First-principles data

r2SCAN+SOC gives a platinum substitutional on iridium (Pt_Ir) in cubic Sr2Ca6Ir in Fm-3m, No. 225 (1/4 substitution) a density of states within about 0.4 eV of the Fermi energy of 0.881 states/eV per atom. WC gives monoclinic PtAu3 in C2/m, No. 12 a density of states within about 0.4 eV of the Fermi energy of 0.312 states/eV per atom. TM predicts that a neutral magnesium vacancy (V_Mg) in hexagonal MgPd2Ga in P63/mmc, No. 194 (32-atom simulation cell) has a density of states within about 0.4 eV of the Fermi energy of 0.397 states/eV per atom. PBEsol predicts that cubic Yb4Rh7Ge6 in Im-3m, No. 229 (remark: doubtful) has a density of states within about 0.4 eV of the Fermi energy of 3.194 states/eV per atom. r²SCAN predicts that YbNiGa in Pnma (remark: doubtful) has a density of states within about 0.4 eV of the Fermi energy of 3.461 states/eV per atom. r²SCAN gives a neutral Ni vacancy in γ′-Ni3Al in Pm-3m (32-atom cell) a density of states within about 0.4 eV of the Fermi energy of 0.691 states/eV per atom, a spin polarization around the Fermi energy of -46.56 %, a total spin magnetic moment of the cell of 6.477 μ_B and a largest on-site spin moment of 0.418 μ_B. HSEsol predicts that a sulfur substitutional on nitrogen (S_N) (next to 1 Ta and 5 Zr) in monoclinic Zr5TaN6 in Pm, No. 6 (1/12 substitution) has a density of states within about 0.4 eV of the Fermi energy of 0.276 states/eV per atom. HSE03 gives a silicon substitutional on antimony (Si_Sb) (site 1 of 2) in cubic MnCoSb in Fm-3m, No. 225 (1/8 substitution) a density of states within about 0.4 eV of the Fermi energy of 0.357 states/eV per atom, a spin polarization around the Fermi energy of 5.18 %, a total spin magnetic moment of the cell of 39.01 μ_B and a largest on-site spin moment of 3.916 μ_B. HSE06 gives trigonal Sc3Ni8In in P3m1, No. 156 a density of states within about 0.4 eV of the Fermi energy of 0.470 states/eV per atom. optB88-vdW gives a neutral lanthanum vacancy (V_La) (14-fold site) in orthorhombic Mg3La4 in Cmmm, No. 65 (28-atom simulation cell) a density of states within about 0.4 eV of the Fermi energy of 1.384 states/eV per atom. vdW-DF-C09 gives trigonal HfTaS2Te2 in P3m1, No. 156 a density of states within about 0.4 eV of the Fermi energy of 0.456 states/eV per atom. r²SCAN gives a neutral titanium vacancy (V_Ti) (site 3 of 4) in orthorhombic ordered Hf0.125Ti0.875N in Cmmm, No. 65 (32-atom simulation cell) a density of states within about 0.4 eV of the Fermi energy of 0.360 states/eV per atom. MS-PBEl predicts that a zinc substitutional on indium (Zn_In) in rhombohedral InCoF6 in R-3, No. 148 (1/4 substitution) (remark: doubtful: the cells may differ in a second way, such as a distortion that only some of them made, so their differences needn't come from the stated change) has a density of states within about 0.4 eV of the Fermi energy of 0.331 states/eV per atom. TPSS predicts that tetragonal Ta2V2GeSi in P4mm, No. 99 has a density of states within about 0.4 eV of the Fermi energy of 0.554 states/eV per atom. N12 gives a neutral aluminum vacancy (V_Al) (5-fold site) in tetragonal La2CuGa4Al3 in P-4m2, No. 115 (30-atom simulation cell) (remark: doubtful: the average over energy may be far from the value at the Fermi level itself, and can even change the other way) a density of states within about 0.4 eV of the Fermi energy of 0.359 states/eV per atom. PBEsol gives a neutral phosphorus-on-antimony antisite (P_Sb) in tetragonal Ca2Sc2Sb2P in I4/mmm, No. 139 (35-atom simulation cell) a density of states within about 0.4 eV of the Fermi energy of 0.642 states/eV per atom. LDA gives a neutral oxygen self-interstitial (O_i) in hexagonal Ti5Sn3O in P63/mcm, No. 193 (36-atom simulation cell) a density of states within about 0.4 eV of the Fermi energy of 0.690 states/eV per atom. LDA predicts that a silver substitutional on platinum (Ag_Pt) (next to 12 Pt) in cubic Pt7Cu in Fm-3m, No. 225 (1/28 substitution) has a density of states within about 0.4 eV of the Fermi energy of 1.151 states/eV per atom. r2SCAN+SOC gives a neutral silicon-on-ruthenium antisite (Si_Ru) (site 3 of 3) in tetragonal Ti4Ru5Si in P4/mmm, No. 123 (40-atom simulation cell) a density of states within about 0.4 eV of the Fermi energy of 0.343 states/eV per atom. LDA gives a neutral In vacancy (site 4 of 6) in In6AlP3As4 in Cm (42-atom cell) (remark: doubtful: the cells may differ in a second way, such as a distortion that only some of them made, so their differences needn't come from the stated change) a density of states within about 0.4 eV of the Fermi energy of 0.451 states/eV per atom. AM05 gives tetragonal Ca2Ir4Ga3Sn in P-4m2, No. 115 a density of states within about 0.4 eV of the Fermi energy of 0.422 states/eV per atom. HSE06 gives a neutral nickel vacancy (V_Ni) (10-fold site) in monoclinic LaNb2Ni9 in C2/m, No. 12 (36-atom simulation cell) a density of states within about 0.4 eV of the Fermi energy of 0.685 states/eV per atom. SG4 predicts that a neutral carbon self-interstitial (C_i) in rhombohedral Y5CN4 in R-3m, No. 166 (30-atom simulation cell) has a density of states within about 0.4 eV of the Fermi energy of 0.115 states/eV per atom. PBEsol gives tetragonal CaPtPdGe2 in I-4m2, No. 119 a density of states within about 0.4 eV of the Fermi energy of 0.514 states/eV per atom. r2SCAN+SOC gives a neutral molybdenum vacancy (V_Mo) in tetragonal HfTa2MoC4 in I-4m2, No. 119 (32-atom simulation cell) a density of states within about 0.4 eV of the Fermi energy of 0.298 states/eV per atom. LDA (VWN) predicts that tetragonal WPt3Ag2 in P4/mmm, No. 123 has a density of states within about 0.4 eV of the Fermi energy of 0.629 states/eV per atom. r2SCAN+SOC predicts that a cadmium substitutional on indium (Cd_In) (5-fold site) in triclinic CaAu2In2 in P-1, No. 2 (1/12 substitution) has a density of states within about 0.4 eV of the Fermi energy of 0.281 states/eV per atom. AM05 gives tetragonal W2Si in I4/mcm, No. 140 a density of states within about 0.4 eV of the Fermi energy of 0.588 states/eV per atom. HSE06 predicts that tetragonal Sc2Ga8Al in P4/mmm, No. 123 has a density of states within about 0.4 eV of the Fermi energy of 0.299 states/eV per atom. SOGGA gives a neutral barium vacancy (V_Ba) in tetragonal BaPd3Ga4 in P4/mmm, No. 123 (32-atom simulation cell) a density of states within about 0.4 eV of the Fermi energy of 0.478 states/eV per atom. r²SCAN predicts that a selenium substitutional on sulfur (Se_S) in rocksalt YS (25% Se-doped) has a density of states within about 0.4 eV of the Fermi energy of 0.437 states/eV per atom. HSE06 predicts that an antimony substitutional on cobalt (Sb_Co) in A15 V3Co (1/8 substitution) has a density of states within about 0.4 eV of the Fermi energy of 0.666 states/eV per atom.